Calculated properties

a-In-Ga-O (cation ratio In:Ga = 2:1), O atom (bonded to 3 In and 1 Ga; 3.00 Å from the defect) at an O vacancy holding two H (charge +2; as one H on metal and a hydroxyl; the missing O was bonded to 2 In and 1 Ga; nearest metals Ga at 1.9 Å, In at 2.2 Å, In at 2.2 Å, In at 3.4 Å and In at 3.7 Å) by r²SCAN (remark: such values missed their lab check; a learned potential made the glass) -> NQCC C_Q for ¹⁷O -3.19 MHz, EFG asymmetry parameter η 0.53
(101) surface of α-cristobalite SiO2 with 4.9 Q³ silanols/nm², band of the Si-O stretch of OH bonded to Si (one mode per cell) at the reacting site after the step Hf-O-H* + Hf(NMe2)4 → Hf-O-Hf(NMe2)3* + HNMe2 (earlier: HfCl4 binds at O-H and loses Cl as HCl, then H2O replaces the grafted group's Cl with OH, releasing HCl (three times)), slab model with a cell area of 1.6 nm² by r2SCAN+rVV10 (remark: such values missed their lab check in r2SCAN+rVV10; the product may have lower forms) -> harmonic frequency 995 1/cm, harmonic frequency of the deuterated isotopologue (D replacing H) 988 1/cm
α-AlF3(11-20) surface, reaction AlBr2* + F* + SiBr4(g) → AlBr3* + SiFBr3(g) at a top Al atom (originally bonded to 5 F), in-plane supercell area: 1.39 nm2 by ωB97M-V//r2SCAN+rVV10 (remark: not checked against measurements; a state may be metastable) -> ligand-uptake reaction energy 0.04 eV
indium arsenide (InAs), substitutional Au impurity at the In site, charge q = 0, 2S = 2 by r²SCAN -> off-center displacement of Au 0.07 Å
Si(001)/SiO2 interface, model 2, Si dangling bond (backed by three Si, a centre of the Pb family) near the interface, 1.2 Å into the Si from interface 2, total charge 0, reaction: Si-H + NH3 → Si-NH2 + H2 by HSE (remark: one path at one site in one model; the bonds that change differ from those named; not checked against measurements) -> energy of the reaction's starting structure, taking the isolated uncharged passivated site plus NH3 in vacuum as zero 0.22 eV, E(TS) w.r.t. isolated passivated site (q = 0) + gas-phase NH3 2.19 eV
the reaction Rh(C2H4)2(acac)* → Rh(CH3C(O)CHC(CH2)O)(C2H4)2* + H* on Rh(111) precovered with 5.7 NH per nm², 1.57 nm² cell, acac: acetylacetonate by RPBE//rev-vdW-DF2 (remark: the barrier may be far too high, as the path may not begin at the reactant's lowest pose; the reactant is unbound in this method, so this means little) -> Ea from the adsorbed reactant 2.97 eV
V_O + 2 F near the a-SiO2/a-InGaZnO4 interface, 6.4 Å from interface 1 on the amorphous InGaZnO4 side by HSE (remark: one site in one model; a nearby site is lower; a lower state of another sort isn't counted; a lower structure may be missing; not checked against measurements) -> binding energy of 2 F atoms relative to separate interstitials 5.1 Å into amorphous InGaZnO4 (positive if bound), Fermi level at the amorphous InGaZnO4 valence-band edge 2.74 eV, binding energy (positive if bound) relative to 2 separate atoms of interstitial F 5.1 Å into the amorphous InGaZnO4, Fermi level at mid-gap of amorphous InGaZnO4 2.74 eV
bare Pt(111) slab, F atom (bonded to Pt of the surface; one of 2 alike) of reacted NF3 (split into FN (on Pt) and 2 × F (on Pt)), at a coverage of 0.94/nm² by r2SCAN+rVV10 (remark: other products may be lower) -> adsorbate–substrate bond distance d(F–Pt) 1.95 Å, vertical distance above the highest heavy atom of the adsorbate-free surface 2.0 Å
aqueous reaction Si(NH2)2NH(SiH2NH)3 (ring cluster model of silicon nitride) + H3O⁺ with acid hydrolysis of the Si–N bond at Si(NH2)2-NH, 3 additional explicit H₂O, etchant at 1 mol L⁻¹, alternative pathway (associative) rather than the lowest found by PBE0-D3(BJ)/SMD//B3LYP-D4 (remark: this method missed its lab check; ωB97M-V's Si-N barriers are far below those from measured etch rates) -> Gibbs free energy barrier at 25 °C (largest rise from the reactants or any preceding minimum) 60.3 kJ/mol
dissociation of adsorbed TaBr5 into adsorbed TaBr4 and Br on the Cl-covered, Si-terminated TaSi2(10-12) surface (7.9 Cl nm⁻²), periodic surface cell of 1.53 square nanometres by RPBE//rev-vdW-DF2 (remark: the surface itself rearranges; counts from the reactant's rearranged layer; the top may be too high, as its layer is in a higher form than the reactant's; may include a further rebuilding of the surface) -> transition-state level on the energy profile, with the gas-phase reactant as zero 1.72 eV
zinc-blende-type GaN alloyed with Li and Ta at cation fractions of 16.7% and 16.7%, respectively, zero stress, one Ga32Li8Ta8N48 special quasirandom structure (SQS) by r2SCAN+rVV10 -> volume per cation site 23.65 Å3
bare β-Ga2O3(010), ordered monolayer of the sulfonic acid C12H26O3S (R-SO3H → RSO3* + H*, R = dodecyl, H* on a surface anion), 2.91 molecules per nm², 2 per cell by optB88-vdW on rev-vdW-DF2 geometries (remark: not checked against measurements; the uncoated surface has a lower, rebuilt form) -> average reaction energy per adsorbate (uncoated surface and gas as reference, negative = favourable) -4.31 eV
rhombohedral lanthanum aluminate [R-3c], substitutional Gd impurity at the Al site, at the chemical-potential limit giving the lowest formation energy, Δμ(Gd) = -0.93 eV, Δμ(Al) = -0.43 eV (elemental references) by r2SCAN with HSE06 band edges + a polaron self-interaction correction (remark: not converged with the cell's size; the guest's 4f shell is frozen; not checked against measurements) -> formation energy at the VBM for charge state +1 2.76 eV
aqueous cleavage of the Si-Si bond of Si(OH)-Si at a corner of a ten-atom cage cut from silicon and capped with H, as on a (111) face (a cluster model of silicon) by acid hydrolysis with H3O⁺, 1 M etchant, +3 explicit H2O, direct reaction, no adduct formed by LC-ωPBE-D3(BJ)/SMD//B3LYP-D4 (remark: this method missed its lab check; probably too high, as the hydronium must stay beside the bond) -> reactant-complex free energy at 25 °C, referenced to the free reactants 27.7 kJ/mol, Gibbs free energy of the transition state (Si–O formation, Si–Si cleavage and 3 H transfers) relative to the separated reactants at 25 °C 173.3 kJ/mol, ΔG(separated reactants → product complex) at 25 °C -18.0 kJ/mol
clean GaAs(110), etch step (*As)2(*AsH)GaBr → the surface without it + GaBr(g) (GaBr leaving; once the site has reacted with 1 HBr), lateral cell size: 1.35 nm² by HSE06-D3(BJ)//r2SCAN+rVV10 (remark: not checked against measurements) -> ΔE for the reaction giving separated products 3.11 eV, E_des of the gaseous product 1.28 eV
GaN(0001) with 0.75 ML OH and 0.25 ML H2O on the top-layer Ga atoms, band of the O-H stretch of weakly hydrogen-bonded OH bonded to Ga (the higher in wavenumber of 2 such; one mode per cell), slab model with a cell area of 1.0 nm² by GGA-PBEsol (remark: the slab has an unscreened polarization field; another conformer than in r2SCAN+rVV10) -> avg. bond length (stretching bonds) 0.975 Å
amorphous phase of In-Ga-Zn-O with 3:1:1 cation stoichiometry, O atom (bonded to 3 In; 2.73 Å from the defect) at interstitial H (charge -1; as H on metal; nearest metals In at 1.8 Å, In at 1.9 Å, In at 3.1 Å, In at 3.3 Å and Ga at 3.4 Å) by LAK on r2SCAN geometries (remark: such values missed their lab check; a learned potential made the glass; usually not the lowest form at this charge) -> NQCC C_Q for ¹⁷O 3.61 MHz
InAl7N8 [Cm], Pt on In's site, an ordered alloy by DD-RSH-CAM -> highest stable charge state 3 e, minimum stable charge state -3 e
InGaZnO4 in a low-density amorphous state at 4.75 g/cm³, In atom (neighbours O at 2.09, 2.19, 2.21, 2.32, 2.34 and 2.37 Å; nearest metal Ga at 3.02 Å; 4.75 Å from the defect) at an O vacancy holding one H (charge 0; as H on metal; the missing O was bonded to 2 In, 1 Ga and 1 Zn; nearest metals In at 1.9 Å, In at 2.5 Å, Zn at 2.6 Å, Ga at 2.9 Å and Zn at 3.4 Å) by LAK on r2SCAN geometries (remark: not checked against measurements; a learned potential made the glass; it may ionize in a larger cell; the isotropic part lacks core polarization; this form is never the stable one in HSE06) -> ¹¹⁵In isotropic hyperfine coupling constant 164 MHz, principal value of A(¹¹⁵In) with the smallest magnitude 163 MHz, principal ¹¹⁵In hyperfine coupling constant of intermediate magnitude 164 MHz, A_max(¹¹⁵In) (hyperfine principal value of largest magnitude) 166 MHz
cubic diamond (carbon), defect pair of Al at a substitutional site and a vacancy, charge 0, spin 1/2, about Cs symmetry, nucleus: C with 4 C at 1.54 to 1.56 Å, 2.46 Å from the atom with the most spin by r2SCAN on HSE06 geometries -> net spin within the atom's Voronoi cell 0.020 electrons
cation-codoped polar orthorhombic Hf0.5Zr0.5O2 containing Mg (6.25% of cation sites) and Nb (12.5% of cation sites), 0 GPa, Hf13Zr13Nb4Mg2O64 quasirandom supercell, single configuration, single domain, 1-axis on the long axis, 3-axis on the polarization vector as defined from cubic fluorite by DFT-LDA (remark: not checked against measurements) -> d33 -2.8 pm/V, d31 -2.3 pm/V, d32 -2.4 pm/V, d15 -2.0 pm/V, d24 9.1 pm/V, effective thin-film piezoelectric constant d33,f, clamped in plane, along c -4.30 pm/V
the gas-phase abstraction GeH4 + O → GeH3 + OH by ωB97M-V//ωB97X-D3(BJ) (remark: this method missed its lab check on activation energies) -> ΔH‡ (298 K, triplet path, vs. separated reactants) -2.4 kJ/mol
bare Ir(111), surface Ir atom (bonded to 9 Ir, and to N and Ti of the adsorbate; 0.2 Å above the adsorbate-free surface's top heavy atom; one of 2 alike) beside the adsorbed product of the step Ti(NMe2)4 → Ti(NMe2)3* + NMe2*, coverage 0.98 per nm² by r2SCAN on r2SCAN+rVV10 geometries (remark: the product may have lower forms) -> Bader effective charge of iridium in the ground state 0.01 e, Bader charge on core-ionised Ir, counting the hole's positive charge -0.14 e
amorphous phase of In-Ga-Zn-O with 1:1:2 cation stoichiometry, O atom (bonded to 1 In and 3 Zn; 3.06 Å from the defect) at interstitial H (charge -1; as H on metal; nearest metals Zn at 1.7 Å, Zn at 1.8 Å, Zn at 2.8 Å, Zn at 3.0 Å and In at 3.0 Å) by r²SCAN (remark: such values missed their lab check; a learned potential made the glass; usually not the lowest form at this charge) -> NQCC C_Q for ¹⁷O 2.19 MHz, EFG asymmetry parameter η 0.83
gaseous SbCl2(NEt2), name: dichloro(diethylamido)antimony by binary-encounter-Bethe (BEB) theory on G0W0 levels//ωB97X-D3(BJ) (remark: not checked against measurements) -> total electron impact ionisation cross-section at 10 eV 0.166 Å², total electron impact ionisation cross-section at 12 eV 0.969 Å², total electron impact ionisation cross-section at 15 eV 3.97 Å², total electron impact ionisation cross-section at 20 eV 9.95 Å², total electron impact ionisation cross-section at 30 eV 18.2 Å², total electron impact ionisation cross-section at 50 eV 24.5 Å²
SiFCH3* → CH3* + SiF* step on the Si-terminated ZrSi2(021) slab (bulk axes ordered c < a < b) by r2SCAN+rVV10//rev-vdW-DF2 (remark: not checked against measurements) -> reaction energy with each species adsorbed separately -0.57 eV
amorphous Ga-Zn oxide (Ga:Zn = 1:1), Ga atom (bonded to 4 O; 3.44 Å from the defect) at an O vacancy (charge 0; the missing O was bonded to 2 Ga and 1 Zn; nearest metals Zn at 1.4 Å, Ga at 1.7 Å, Ga at 3.0 Å, Ga at 3.1 Å and Ga at 3.4 Å) by r²SCAN (remark: such values missed their lab check; a learned potential made the glass) -> ⁷¹Ga quadrupole coupling C_Q (eQV_zz/h) 13.4 MHz, EFG asymmetry parameter η 0.55
MgZnSe2 [P-4m2], Zr on Mg's site, an ordered alloy by DD-RSH-CAM -> highest stable charge state 2 e, minimum stable charge state 0.00 e
CH3CHNCH3 on the Ni/Si-terminated NiSi(010) surface (b < a < c setting) by rev-vdW-DF2 -> ΔE_ZPE,ads 0.07 eV, net QTAIM charge on the adsorbate -1.24 e, work function change upon adsorption at one adsorbate per 1.16 nm² -0.63 eV, highest harmonic vibrational frequency of the adsorbate 2999 1/cm
MgO [Fm-3m], Pd on Mg's site, net spin 2 μB at charge 0 and 1 μB at charge -1 by HSE (remark: such values missed their lab check) -> emission bandwidth at 0 K for electron capture by a center of charge 0 0.70 eV, emission linewidth at 0 K for hole capture by the -1 charge state 0.69 eV
amorphous In-Ga oxide (In:Ga = 1:5), O atom (neighbours Ga at 1.89 Å (which has 4 O), Ga at 1.92 Å (4 O), Ga at 1.94 Å (4 O)), defect-free, quenched sample 4 by LAK ΔSCF on r2SCAN geometries (remark: not checked against measurements; a learned potential made the glass) -> ΔBE(O 1s) relative to the O mean in the defect-free film 0.97 eV
a bilayer of SnSSe (Se-Sn-S from the bottom) on HfSe2 in AbC BaC stacking, sites lettered from the bottom, anions in capitals, strained to a common lattice by optB86b-vdW (remark: not checked against measurements; sensitive to the choice of valence shells) -> total energy minus that of the AbC AcB-stacked structure 14.35 meV per unit cell, interlayer distance between facing atomic planes 3.141 Å